1. HfRhNiZn (I$\bar{4}$m2), (100) surface, 10.1 Å film: TASK density of states within about 0.2 eV of the Fermi energy 0.504 states/eV per atom
2. Ca4Pd2N (I4/mmm), (100) surface, 4.7 Å film: HSE03 density of states within about 0.2 eV of the Fermi energy 0.421 states/eV per atom
3. Zr3SiN (Cmcm), (100) surface, 6.9 Å film: HSEsol density of states within about 0.2 eV of the Fermi energy 0.585 states/eV per atom
4. Sr$_{2}$Ni$_{3}$ (P$\bar{3}$m1), (10$\bar{1}$0) surface, 10.5 Å film: DFT (r2SCAN) (remark: doubtful: the cells may be in different spin or electronic states, so their differences needn't come from the stated change) density of states within about 0.2 eV of the Fermi energy 1.134 states/eV per atom
5. SrIn5 (P6/mmm): DFT-LDA density of states within about 0.2 eV of the Fermi energy 0.482 states/eV per atom
6. IrZnGa (P$\bar{6}$2m): EV93 density of states within about 0.2 eV of the Fermi energy 0.360 states/eV per atom
7. Ti$_{2}$Ru$_{3}$Ga (P4/mmm): r2SCAN+SOC density of states within about 0.2 eV of the Fermi energy 0.381 states/eV per atom
8. ordered CaGa$_{1.5}$Al$_{0.5}$, film, in (010) orientation,, about 9 Å thick (on the ordered crystal's own axes): DFT (r2SCAN) density of states within about 0.2 eV of the Fermi energy 0.490 states/eV per atom
9. ordered Ba$_{0.5}$Sr$_{0.5}$ (P$\bar{3}$m1): DFT (r2SCAN) density of states within about 0.2 eV of the Fermi energy 1.514 states/eV per atom, mean magnitude of the group velocity on the Fermi surface 2.196 10⁵ m/s
10. Pd$_{2}$In$_{3}$ (P$\bar{3}$m1), (11$\bar{2}$0) surface, 6.8 Å film: DFT (r2SCAN) (remark: doubtful) density of states within about 0.2 eV of the Fermi energy 0.391 states/eV per atom
11. MgPd$_{5}$Al$_{4}$ (P4/mmm): MS-PBEl density of states within about 0.2 eV of the Fermi energy 0.348 states/eV per atom
12. Rh$_{4}$CoNi$_{4}$ (I4/mmm), (110) surface, 10.8 Å film: TM density of states within about 0.2 eV of the Fermi energy 1.337 states/eV per atom, spin polarisation in the vicinity of the Fermi level -25.20 %, max. atomic spin moment m$_{s}$ 1.936 Bohr magnetons
13. HfV$_{2}$B$_{6}$ (P6/mmm), (10$\bar{1}$0) surface, 13.7 Å film: DFT (r2SCAN) density of states within about 0.2 eV of the Fermi energy 0.358 states/eV per atom
14. Mg$_{3}$Y$_{3}$Au$_{2}$Ga (P$\bar{6}$2m), (10$\bar{1}$0) surface, 6.6 Å film: hybrid DFT (HSE06) density of states within about 0.2 eV of the Fermi energy 0.802 states/eV per atom
15. Ti$_{5}$Mn$_{4}$Co (P4/mmm), (110) surface, 6.2 Å film: DFT (PBEsol) (remark: doubtful) density of states within about 0.2 eV of the Fermi energy 1.125 states/eV per atom, spin polarisation in the vicinity of the Fermi level -42.23 %, max. atomic spin moment m$_{s}$ 2.079 Bohr magnetons
16. Y$_{5}$InTe$_{4}$ (I4/m), (100) surface, 9.6 Å film: mTASK density of states within about 0.2 eV of the Fermi energy 0.390 states/eV per atom
17. Pd$_{3}$PtGe$_{2}$ (C2/c), (001) surface, 7.6 Å film: mBEEF density of states within about 0.2 eV of the Fermi energy 0.367 states/eV per atom
18. CeNiZn (P$\bar{6}$2m): DFT (r2SCAN) density of states within about 0.2 eV of the Fermi energy 1.255 states/eV per atom
19. Hf$_{5}$RhSb$_{2}$ (I4/mcm), (101) surface, 4.9 Å film: hybrid DFT (HSE06) density of states within about 0.2 eV of the Fermi energy 0.636 states/eV per atom
20. 2H-TaS$_{2}$ (P6$_{3}$/mmc): r2SCAN+D3(BJ) (remark: doubtful: the average over energy may be far from the value at the Fermi level itself, and can even change the other way) density of states within about 0.2 eV of the Fermi energy 0.757 states/eV per atom
21. Co$_{4}$Ni$_{3}$ (Immm), (110) surface, 4.0 Å film: PBEsol+SOC density of states within about 0.2 eV of the Fermi energy 1.193 states/eV per atom, max. atomic spin moment m$_{s}$ 1.771 Bohr magnetons, maximum on-site orbital magnetic moment (absolute value) 0.086 Bohr magnetons
22. La3PtCu (C2/m), (010) surface, 4.0 Å film: hybrid DFT (HSE06) density of states within about 0.2 eV of the Fermi energy 1.116 states/eV per atom
23. LiYbPb (P-6m2), (11-20) surface, 9.7 Å film: SOGGA (remark: doubtful) density of states within about 0.2 eV of the Fermi energy 0.515 states/eV per atom
24. Hf5MoRu4 (P4/mmm), (101) surface, 6.3 Å film: hybrid DFT (HSE06) density of states within about 0.2 eV of the Fermi energy 0.503 states/eV per atom
25. Ag$_{8}$In$_{3}$ (C2/m), (110) surface, 3.7 Å film: BEEF-vdW density of states within about 0.2 eV of the Fermi energy 0.419 states/eV per atom
26. Ti2Al3 (I4/mmm), (100) surface, 8.3 Å film: DFT (r2SCAN) density of states within about 0.2 eV of the Fermi energy 0.718 states/eV per atom
27. TiIr$_{5}$ (Cmmm), (100) surface, 7.6 Å film: HISS density of states within about 0.2 eV of the Fermi energy 0.692 states/eV per atom
28. Zr$_{2}$Pt$_{2}$Ga (C2/c), (010) surface, 11.2 Å film: HSE12 density of states within about 0.2 eV of the Fermi energy 0.480 states/eV per atom
29. TiVO$_{3}$ (P2$_{1}$/m), (100) surface, 9.1 Å film: DFT (PBEsol) density of states within about 0.2 eV of the Fermi energy 0.485 states/eV per atom, spin polarisation in the vicinity of the Fermi level 27.17 %, max. atomic spin moment m$_{s}$ 0.497 Bohr magnetons
30. PdTl2 (I4/mcm), (101) surface, 6.5 Å film: DFT (r2SCAN) density of states within about 0.2 eV of the Fermi energy 0.477 states/eV per atom
31. Mg$_{4}$La$_{2}$PtAg (Amm2), (010) surface, 8.8 Å film: r2SCAN+SOC density of states within about 0.2 eV of the Fermi energy 0.678 states/eV per atom
32. PdAu$_{2}$Al$_{6}$ (Immm), (001) surface, 19.0 Å film: HSEsol+SOC density of states within about 0.2 eV of the Fermi energy 0.347 states/eV per atom